{"formula": "CdO₃Sr₂", "sg": "Immm, #71", "xc": "PBEsol", "bulk modulus K [GPa]": 90}
{"formula": "Ag₂BiCs", "sg": "Pmmn, #59", "xc": "PBEsol", "volume per atom [A^3/atom]": 33}
{"formula": "CsF₆Os", "sg": "R3̄m, #166", "case": "constrained to the FrOsF₆ lattice", "xc": "MS-B86bl", "highest spin moment of any atom [μB]": 2.247}
{"formula": "MgAg2SiS4", "sg": "I-4", "xc": "PBEsol", "polarization-averaged long-wavelength refractive index": 2.477}
{"formula": "Mo₂Ti₃", "sg": "R3̄m, #166", "case": "under biaxial strain of +2% in the (0001) plane", "xc": "PBEsol", "remark": "without LO-TO splitting", "top zone-centre optical mode [cm^-1]": 248}
{"formula": "BeO", "sg": "P6₃/m, #176", "case": "pressure: 3 GPa", "xc": "HSE06", "theoretical electronic band gap [eV]": 8.4, "experiment": "BeO (P63mc) at ambient pressure: band gap = 10.6 eV"}
{"formula": "RuAl3", "sg": "Pm-3n", "xc": "PBEsol", "volume per atom [A^3/atom]": 14}
{"formula": "Cu2SiSe3", "sg": "Imm2", "xc": "r²SCAN", "remark": "without LO-TO splitting", "top zone-centre optical mode [cm^-1]": 427}
{"formula": "HfNb₂Si₂Zr", "sg": "I4mm, #107", "xc": "HSE06", "volume per atom [A^3/atom]": 18}
{"formula": "Al₃NbNi₂", "sg": "P4/mmm, #123", "xc": "r²SCAN", "phonon-induced electrical resistivity parallel to the basal plane at 300 K [uOhm cm]": 12.80, "phonon resistivity ρ_ph parallel to c at T = 300 K [uOhm cm]": 13.02, "dimensionless electron–phonon coupling λ_el-ph": 0.284, "electron mean free path at 300 K [nm]": 12.38}
{"formula": "AgMo₇", "sg": "P4/mmm, #123", "xc": "r²SCAN", "ΔE_f [eV/atom]": 0.3}
{"formula": "AlBeP₃Si", "sg": "Cc, #9", "xc": "r2SCAN+D3(BJ)", "average ε_∞": 8.371, "polarization-averaged long-wavelength refractive index": 2.893}
{"formula": "InMgPt₂", "sg": "P4/mmm, #123", "xc": "N12-SX", "average DOS within approximately ±0.2 eV of the Fermi level [states/eV per atom]": 0.203}
{"formula": "Al3GaP2As2", "sg": "Amm2", "case": "+0.8% uniaxial strain along [100]", "xc": "PET-OMAD-S (machine-learned potential)", "ΔE vs. the undeformed cell [meV atom⁻¹]": 0.451, "tension-positive uniaxial stress [GPa]": 0.835}
{"formula": "Cd₂P₃SbSi₂", "sg": "C2, #5", "xc": "LDA", "electron band mass [mₑ]": 0.20}
{"formula": "IrRh", "sg": "P4/mmm, #123", "xc": "HISS", "average DOS within approximately ±0.2 eV of the Fermi level [states/eV per atom]": 0.736, "average v_F [10⁵ m/s]": 7.633}
{"formula": "C54 TiSi2", "sg": "Fddd", "case": "-2.4% biaxial strain in the (001) plane", "xc": "PBEsol", "average DOS within approximately ±0.2 eV of the Fermi level [states/eV per atom]": 0.364, "ΔE vs. the undeformed cell [meV atom⁻¹]": 18.86, "average in-plane stress (σ_xx + σ_yy)/2 (tensile > 0) [GPa]": -9.796}
{"formula": "TiMoSe3Te", "sg": "P3m1", "xc": "r2SCAN+rVV10", "average DOS within approximately ±0.2 eV of the Fermi level [states/eV per atom]": 0.357}
{"formula": "As₅GaIn₄", "sg": "Imm2, #44", "case": "[100] axis strained uniaxially by -2%", "xc": "PET-OMAD-S (machine-learned potential)", "ΔE vs. the undeformed cell [meV atom⁻¹]": 2.456, "tension-positive uniaxial stress [GPa]": -1.472}
{"formula": "Ag₂Se₂Sr", "sg": "P3̄m1, #164", "xc": "PBEsol", "m_h* (harmonic average over directions) [mₑ]": 0.163, "shear modulus (VRH average) [GPa]": 17.09, "E_VRH [GPa]": 46.61, "second-order elastic constant C11 [GPa]": 92.10, "second-order elastic constant C12 [GPa]": 42.96}
{"formula": "AlAs₃In₃Sb", "sg": "Pmm2, #25", "case": "pressure: 1.5 GPa", "xc": "CHGNet 0.3.0 (machine-learned potential)", "remark": "doubtful: it relaxed to a cell whose proportions differ from the given one's by over 8%; without LO-TO splitting", "top zone-centre optical mode [cm^-1]": 266}
{"formula": "Al₂Pd₃Sc", "sg": "P4/mmm, #123", "xc": "PET-OMAD-S (machine-learned potential)", "bulk modulus K [GPa]": 137}
{"formula": "AuHf₂Mo", "sg": "P4/mmm, #123", "xc": "PET-MAD-S 1.6 (machine-learned potential)", "ΔE_f [eV/atom]": -0.4}
{"formula": "BaSr2Ga3Sn3H3", "sg": "R3", "xc": "PBEsol", "m_h* (harmonic average over directions) [mₑ]": 0.063, "shear modulus (VRH average) [GPa]": 33.14, "E_VRH [GPa]": 79.22, "second-order elastic constant C11 [GPa]": 113.9, "second-order elastic constant C12 [GPa]": 27.77}